Simulation summary

wurtzite AlN [P63mc], P on Al's site, charge +2, C3v symmetry, atom: the defect's P, with 4 N as neighbours by r2SCAN => on-site force constant along the stiffest axis (all other atoms fixed) 39.9 eV/Å², on-site IFC (intermediate axis, other atoms fixed) 39.9 eV/Å², self-force constant along the softest principal axis with the rest of the lattice frozen 38.4 eV/Å²
monoclinic hafnium(IV) oxide, W–vacancy complex (W(Hf)–V(Hf)), charge -1, spin 1/2, about C1 symmetry by r2SCAN on HSE06 geometries (remark: this charge is never the stable one) => sum of Hf atomic spin populations -0.03 electrons, sum of O atomic spin populations 1.02 electrons, sum of W atomic spin populations 0.00 electrons
V_As centre in the near-interface region of Al2O3 on cation-terminated In0.5Ga0.5As(001), 4.9 Å into the In0.5Ga0.5As from interface 1, the upper cation-terminated (001) face of In0.5Ga0.5As against Al2O3, at a site bonded to 2 Ga + 2 In, Fermi level at the VBM of In0.5Ga0.5As, against grey As by r2SCAN (remark: one site in one model; not checked against measurements) => defect formation energy E_f for q = -1 3.37 eV
atomic H on MeCp-precovered (1.6 nm⁻²) Ir(211), 1.82 nm² cell by optB88-vdW//rev-vdW-DF2 (remark: the same calculation in rev-vdW-DF2 missed its lab check on clean surfaces) => formation energy with H2(g) as the reference state -0.71 eV
a bilayer of SnSSe (S-Sn-Se from the bottom) on SnSe2 in AbC CaB stacking, sites lettered from the bottom, anions in capitals, strained to a common lattice by optB86b-vdW (remark: not checked against measurements) => electrostatic potential difference (vacuum above minus vacuum below) 327.6 mV
gaseous Co(O)H2, name: dihydridooxocobalt by B2GP-PLYP-D3(BJ)//ωB97X-D3(BJ) (remark: not checked against measurements; the double hybrid and the other functionals disagree; spin-contaminated; a species has a lower, rearranged form; this method's vertical and adiabatic electronic energies are in an impossible order, so at least one is poor; the neutral has a lower form) => E(neutral) − E(anion) with both at the neutral equilibrium geometry 3.32 eV
in-plane H diffusion at the Al(111)/TiN(111) coincidence interface (Ti-terminated TiN), matched at 13:12 surface cells, rotated by 16.1°, TiN strained by -1.7% and -1.7% by RPBE (remark: the same calculation in r2SCAN missed its lab check; an idealized interface) => diffusion barrier of interstitial H along [-101] 0.39 eV, diffusion barrier of interstitial H along [1-21] 0.39 eV
glassy In2O3, O atom (bonded to 4 In; 3.12 Å from the defect) at an O vacancy holding two H (charge 0; as two H on metals; the missing O was bonded to 4 In; nearest metals In at 2.1 Å, In at 2.2 Å, In at 2.4 Å, In at 2.9 Å and In at 3.9 Å) by r2SCAN (remark: not checked against measurements; a learned potential made the glass; with the core hole its sign may differ) => initial-state contribution to the O 1s binding energy shift from the average over O atoms in the defect-free film -0.13 eV, initial-state O 1s core-level shift (CLS) from the same atom's binding energy in the pristine structure 0.21 eV
N on O's site with added H near the interface of amorphous SiO2 on amorphous InGaZnO4 (model 2), 1.5 Å into the amorphous InGaZnO4 from interface 1 by HSE06 (remark: one site in one model; includes a wider rearrangement of the stack; a lower state of another sort isn't counted; an unsure charge correction; the passivant doesn't stay bonded at the defect; a nearby site is lower; its depth differs with its charge; not checked against measurements) => binding energy with respect to atomic H (positive = exothermic binding) at E_F = E_V of amorphous InGaZnO4 5.04 eV, binding energy of H relative to a free H atom (positive if bound), Fermi level at midgap of amorphous InGaZnO4 3.73 eV
ordered Hf0.5Zr0.5O2 [Pc], Sr–vacancy complex (Sr(Hf)–V(O)), polar orthorhombic phase, Hf and Zr in alternate (001) planes, charge -1, spin 1/2, on the O site with 2 Hf and 1 Zr at a mean 2.11 Å, about C1 symmetry, nucleus: Zr with 7 O at 2.04 to 2.27 Å, 3.53 Å from the atom with the most spin by PBEsol on HSE06 geometries (remark: the isotropic part is numerically unsure by about 3 MHz; the isotropic part lacks core polarization) => ⁹¹Zr isotropic hyperfine coupling constant -16.7 MHz
TaN [P-6m2], (01-12) surface, WC-type structure, 16.3 Å slab, cut between atomic planes 0.42 Å apart, with N outermost on one side and Ta on the other, reconstructed in a cell of 2.94 × 11.69 Å, on the side cut with Ta outermost, for the Ta atom 1.11 Å below the outermost atom by r2SCAN (remark: r2SCAN probably overstates the clean faces' magnetism) => Bader charge 1.13 e, d_min(Ta-N) 2.202 Å, on-site magnetic moment m 0.01 μ_B
the reaction RuO4* → RuO3* + O* on Al-terminated RuAl(100) precovered with 16.7 H per nm², 1.07 nm² cell by harmonic transition-state theory on RPBE//rev-vdW-DF2 (remark: the saddle has no imaginary mode on a rigid slab; the surface itself rearranges; the layer rearranges into a higher form than its reference, and a lower one may exist; may be too fast, as any rise to the separated fragments isn't counted) => log10 of the reactive sticking coefficient at 300 °C, neglecting site blocking by the layer 0.0